Task: estimate the LAK on r2SCAN geometries result for an O atom (neighbours Ga at 1.81 Å (which has 4 O), Zn at 1.95 Å (4 O), In at 2.06 Å (4 O); 2.67 Å from the defect) at an O vacancy (charge +1; the missing O was bonded to 2 In and 1 Zn; nearest metals In at 1.9 Å, In at 1.9 Å, Zn at 2.9 Å, Zn at 3.4 Å and Ga at 3.6 Å) in amorphous form of InGaZnO₄ (remark: a learned potential made the glass; this form is never the stable one in HSE06).
Answer: net s spin on the atom (in its PAW sphere) 0.005 electrons and net p spin on the atom (in its PAW sphere) 0.071 electrons